{"compound": "outward migration of oxygen at Ru(10-10)", "system": "the most weakly bound atom of an adsorbed layer of 14.4 O atoms/nm² (10 per cell), with the others left on the surface, from its most stable site 2.15 to 4.3 Å deep to that up to 2.15 Å deep", "method": "RPBE + harmonic transition-state theory on rescaled rev-vdW-DF2 geometries and vibrations", "remark": "not checked against measurements", "log₁₀[k(200 °C)/s⁻¹]": -0.3, "log₁₀[k(300 °C)/s⁻¹]": 2.1, "log₁₀[k(400 °C)/s⁻¹]": 3.7}
{"compound": "amorphous In-Zn oxide (In:Zn = 1:2)", "system": "O atom (bonded to 1 In and 3 Zn at 1.90 to 2.14 Å), defect-free, quenched sample 3", "method": "LAK on r2SCAN geometries", "remark": "such values missed their lab check; a learned potential made the glass; the sign means little, as η is near 1", "¹⁷O quadrupole coupling constant (C_Q) [MHz]": 1.34}
{"compound": "As dangling bond (backed by two Ga) with added NH2 near the interface of Al2O3 on As-terminated GaAs(001)", "system": "0.7 Å into the GaAs from interface 1, the upper As-terminated (001) face of GaAs against Al2O3", "method": "HSE06", "remark": "one site in one model; the site was built around H, so may be tight; a lower structure may be missing; the passivant also bonds to other atoms; a nearby site is lower; a lower state of another sort isn't counted; not checked against measurements", "binding energy with respect to a gas-phase NH2 radical, positive when bound, with charge q = 0 before and after [eV]": 2.71, "NH2 removal energy to a free NH2 radical with E_F at the GaAs valence-band maximum [eV]": 1.65, "E_b relative to an isolated NH2 radical (positive if bound), E_F at midgap of GaAs [eV]": 2.27, "E_bind (> 0 for bound) with respect to free NH2•, E_F at CBM(GaAs) [eV]": 2.12}
{"compound": "an O vacancy near the interface of Al2O3 on In-terminated InAs(001)", "system": "0.2 Å into the InAs from interface 2, the lower cation-terminated (001) face of InAs against Al2O3, at a site bonded to 1 Al + 2 In", "method": "r2SCAN", "remark": "one site in one model; shallow levels aren't counted; includes a wider rearrangement of the stack", "thermodynamically stable charge state for all Fermi levels in the InAs gap [e]": 2}
{"compound": "alpha-Al2O3", "system": "Ta at an interstitial site (Ta_i), charge +1, spin 1, about S6 symmetry, nucleus: O with 4 Al at 1.87 to 2.23 Å and 1 Ta at 2.15 Å, 2.15 Å from the atom with the most spin, mean of 6 alike", "method": "HSE06", "¹⁷O A-tensor eigenvalue of smallest magnitude [MHz]": 0.36, "intermediate-magnitude principal value of the ¹⁷O hyperfine tensor [MHz]": -3.36, "¹⁷O A-tensor eigenvalue of largest magnitude [MHz]": 5.99, "core correction A_1c to the ¹⁷O Fermi-contact hyperfine coupling [MHz]": 2.13}
{"compound": "O_3≡Si• dangling-bond centre near the interface of nitrided SiO2 on Si0.75Ge0.25(110) strained to Si", "system": "6.1 Å into the amorphous SiO2 from interface 1, total charge 0, reaction: Si• + HF → Si-F + H", "method": "r2SCAN", "remark": "one path at one site in one model; the released atom ends up bonded, not free; the reactants have a lower arrangement; only H's modes are counted; not checked against measurements", "ZPE correction to the forward barrier (H) [eV]": -0.148, "change in forward barrier height due to zero-point energy, deuterated [eV]": -0.104, "ΔZPE‡_rev (H) [eV]": -0.086, "zero-point contribution to the barrier of the back reaction with deuterium [eV]": -0.061, "change in reaction energy due to zero-point energy, for hydrogen [eV]": -0.062, "difference in zero-point energy between products and reactants, with deuterium [eV]": -0.044}
{"compound": "near-interface C adatom dangling bond over second-layer C, 3 × Si back bonds, nitrided SiO2 on polar 4H-SiC", "system": "0.5 Å into the amorphous SiO2 from interface 1, the Si face, (0001), of 4H-SiC against nitrided SiO2, total charge 0, reaction: C-H → bare C + H in a nearby bond", "method": "RPBE", "remark": "one path at one site in one model; the climb out of an intermediate well exceeds this barrier; more than one step, with one saddle converged; a lower spin state wasn't relaxed; the same calculation in HSE06 missed its lab check", "reverse activation energy [eV]": 0.40}
{"compound": "amorphous Ga-Zn-O with Ga:Zn = 2:1", "system": "O atom (bonded to 1 Ga and 3 Zn; 2.80 Å from the defect) at an O vacancy holding one H (charge +1; as H on metal; the missing O was bonded to 2 Ga and 2 Zn; nearest metals Ga at 2.2 Å, Zn at 2.4 Å, Ga at 2.4 Å, Zn at 2.6 Å and Ga at 3.5 Å)", "method": "HSE06 on r2SCAN geometries", "remark": "such values missed their lab check; a learned potential made the glass", "¹⁷O quadrupole coupling constant (C_Q) [MHz]": -2.27}
{"compound": "α-cristobalite SiO2(101) at a hydroxyl coverage of 4.9 nm⁻² (one OH per silanol Si)", "system": "reaction O-SiH2(NHtBu)* + OH → O-SiH(NHtBu)* + H2O (hydrogen abstraction by a radical; following O-H* + SiH2(NHtBu)2 → O-SiH2(NHtBu)* + tBuNH2; the grafted Si is bonded to one O of the surface), 1.63 nm² cell", "method": "RPBE//r2SCAN+rVV10", "remark": "not checked against measurements", "energy of the separated products relative to the separated reactants [eV]": -1.39, "reaction energy from isolated reactants to adsorbed products (before desorption) [eV]": -1.44, "desorption energy of the gaseous byproduct [eV]": 0.05}
{"compound": "Ag", "space_group": "Fm-3m", "system": "free-standing 0.71 nm thick (111) film, 3 atomic layers, with 6.9 H atoms/nm² adsorbed in an ordered layer on the top face, 300 K, current along [10-1]", "method": "r2SCAN", "remark": "not checked against measurements; the adsorbed layer is unstable against desorbing as molecules", "width-normalized ballistic conductance at ΔE_F = -0.2 eV [G₀/nm]": 4.82, "width-normalized ballistic conductance at ΔE_F = -0.1 eV [G₀/nm]": 4.73, "width-normalized ballistic conductance at ΔE_F = +0.1 eV [G₀/nm]": 4.78, "width-normalized ballistic conductance at ΔE_F = +0.2 eV [G₀/nm]": 5.31}
{"compound": "atomic S on the Al-terminated γ-TiAl(110) surface", "system": "indices of the four-atom cell, 1.5 S atoms/nm², most stable site", "method": "r2SCAN+rVV10 on rescaled rev-vdW-DF2 geometries", "remark": "the same calculation in rev-vdW-DF2 missed its lab check on pure metals; the slab may have a lower magnetic state", "S adsorption energy E_ads referenced to gas-phase H2S minus H2 (negative values are exothermic) [eV]": -2.28}
{"compound": "zinc-blende BP", "system": "Ti at an interstitial site (Ti_i), charge +1, 3 unpaired electrons, no free-carrier scattering", "method": "r2SCAN + T-matrix and Boltzmann transport", "remark": "this method missed its lab check on dopants that give free carriers; leaves out scattering by the defect's spin or reorientation", "lattice thermal conductivity at 300 K for a defect concentration of 1 × 10¹⁷ cm⁻³ [W/mK]": 471, "k_L (300 K, defect conc. 1e18 cm⁻³) [W/mK]": 459, "phonon contribution to the thermal conductivity at 300 K with 1 × 10¹⁹ defects per cm³ [W/mK]": 374, "lattice thermal conductivity κ_L (300 K, 1e20 defects/cm³) [W/mK]": 183, "lattice thermal conductivity at 300 K for a defect concentration of 1 × 10²¹ cm⁻³ [W/mK]": 63.8}
{"compound": "the gas-phase oxidative addition RhCl(CO) + H2S → RhH(SH)Cl(CO)", "method": "ωB97X-D3(BJ)", "ΔS‡(298 K, 1 bar) relative to separated reactants on the singlet surface [J/(mol K)]": -143.6, "zero-point vibrational energy contribution to the enthalpy of activation from separated reactants along the singlet path [kJ/mol]": 4.2}
{"compound": "Si", "space_group": "Fd-3m", "system": "interstitial Au at the perfect 60° dislocation, Burgers vector 1/2⟨110⟩, line along ⟨110⟩, glide plane (111), core structure: glide set, with a 5/7 ring and its core atoms paired along the line, one defect per 15.4 Å of line", "method": "dielectric-dependent r2SCAN hybrid on r2SCAN geometries", "remark": "the same calculation in r2SCAN missed its lab check", "segregation energy to the dislocation for charge state +1, sign chosen so that positive means attraction [eV]": 1.89}
{"compound": "aqueous-phase scission of the Si-O linkage by H3PO4 with H3O⁺ in the Si(CH3)(OH)2-OSi(OH)3 cluster representing a low-κ organosilicate dielectric", "system": "3 further explicit waters, etchant at 1 mol/L, its parts already together, associative path", "method": "LC-ωPBE-D3(BJ)/SMD//B3LYP-D4", "remark": "this method missed its lab check; the change with temperature is unreliable", "base-10 logarithm of the per-bond Eyring rate in s⁻¹ at 80 °C and a pre-associated etchant concentration of 1 mol L⁻¹": -0.6, "base-10 logarithm of the per-bond Eyring rate in s⁻¹ at 160 °C and a pre-associated etchant concentration of 1 mol L⁻¹": -0.1}
{"compound": "adsorbed Al(CH3)Cl → adsorbed Al(CH3) + adsorbed Cl on θ-CuAl2(101) with Al/Cu termination", "method": "optB88-vdW//rev-vdW-DF2", "remark": "this method puts whole depositions too far uphill", "reaction energy with each species adsorbed separately [eV]": 0.09}
{"compound": "AlN", "space_group": "P63mc", "system": "S on N's site at the threading mixed (a+c) dislocation, Burgers vector 1/3⟨11-23⟩, line along [0001], glide plane (1-100), lowest core structure found, one defect per 10.0 Å of line", "method": "r2SCAN", "shortest interatomic distance to S at the core in charge state 0 [Å]": 2.28, "Löwdin Q(S), core site, charge state 0 [e]": -0.29, "core-centre distance of the minimum-energy site, charge 0 [Å]": 3.7, "ΔV/V (Voronoi) of its most favorable site in the clean core (q = 0) [%]": 17.2}
{"compound": "substitutional silver on an niobium site in a-Ni60Nb40", "system": "mean over sites", "method": "RPBE on r2SCAN geometries", "remark": "the same calculation in r2SCAN missed its lab check; a learned potential made the glass; only 2 sites gave a value; sites were chosen for an easy hop of the host's atom", "ΔE_a vs Nb self-diffusion, vacancy hop (barrier difference − binding) [eV]": -0.13}
{"compound": "amorphous Ta2O5", "system": "one triplet O2 molecule, at one cell's bottleneck, centred 2.19 Å from the nearest atom of the undisturbed glass, closest contact O to O 2.29 Å", "method": "r2SCAN on r2SCAN+rVV10 geometries", "remark": "not checked against measurements; a learned potential made the glass; bonds of the glass change; the search can miss sites where the gas takes an electron or reacts; the gas only turns or shifts at the saddle; the top is approximate, as no saddle converged", "overall permeation barrier along the optimal minimum-energy path (MEP) through the glass, referenced to the isolated gas species [eV]": 2.36, "diffusion activation energy E_D (maximum along the most favourable pathway through the glass, measured from the most stable site) [eV]": 2.04}
{"compound": "zinc-blende InP", "space_group": "F-43m", "system": "Cu on In's site, net spin 1 μB at charge -1 and 0 μB at charge -2", "method": "r2SCAN + one-dimensional multiphonon theory with HSE06 coupling", "remark": "other routes probably dominate; such values missed their lab check badly, and real capture can be far faster", "direct NMP electron capture cross section, 300 K, charge state -1 [cm²]": 3.6e-23}
{"compound": "the aqueous cleavage of the Sn-O bond of Sn(OH)3-OSn(OH)3 (a cluster model of SnO2) by H3PO4", "system": "2 further explicit waters, etchant at 1 mol/L, a path on which the metal first binds the new group", "method": "r2SCAN-D4/SMD//B3LYP-D4", "remark": "this method missed its lab check; the change with temperature is unreliable; rough, as its top isn't a saddle; the metal has fewer neighbors than in many solids, so may react far more easily than its film; the metal may hold too few waters; ωB97M-V's barriers on metals are below measured ones; forms with a further bridge, which can be much lower, were left out", "common logarithm of the transition-state theory (TST) rate per bond per second in 1 molar etchant at 80 °C": 5.1, "common logarithm of the transition-state theory (TST) rate per bond per second in 1 molar etchant at 160 °C": 6.6}
{"compound": "Ge-Si bond oxidation in an aqueous medium with ClO⁻ as the oxidant (SiGe represented by a Ge(SiH3)2(OH)-SiH3 cluster)", "system": "3 further explicit waters, etchant at 1 mol/L, multistep oxidation", "method": "ωB97M-V/SMD//B3LYP-D4", "remark": "this method missed its lab check; the change with temperature is unreliable; only the oxidant's O transfer was searched, and its Cl transfer may be much faster; ωB97M-V's barriers for Ge and SiGe are far above those from measured etch rates", "ΔG‡(80 °C, largest rise from reactants or any earlier minimum) [kJ/mol]": 50.8, "common logarithm of the transition-state theory (TST) rate per bond per second in 1 molar etchant at 80 °C": 5.4}
{"compound": "free-standing GeO2 in the rutile structure (P42/mnm, (101) slab, thickness = 6 cation layers)", "system": "in-plane lattice relaxed, with areas as cut, bare", "method": "r2SCAN+rVV10", "remark": "not checked against measurements", "specific surface energy (mean of both faces) [J/m2]": 2.0, "energy with the rutile-structured bulk (P42/mnm) taken as zero [meV per cation]": 489.3, "size of the vacuum-level shift from one face to the other [eV]": 0.00}
{"compound": "rhombohedral InSe", "system": "Co at an interstitial site (Co_i)", "method": "DD-RSH-CAM", "remark": "a lower state may be missing; this method missed its lab check on levels", "zero-phonon line energy E_ZPL for capture of a hole by the defect with charge +1 [eV]": 1.05, "relaxation energy for hole capture in charge state +1 [eV]": 0.19, "vertical emission energy for radiative hole capture by the +1 state [eV]": 0.86, "PL FWHM (300 K, hole capture, initial charge +1) [eV]": 0.24}